{"compound": "Co2B", "space_group": "I4/mcm", "method": "HSEsol", "magnetic moment [μ_B/atom]": 1.0, "experiment": "saturation moment per atom = 0.507 μB (printed per 3d atom)"}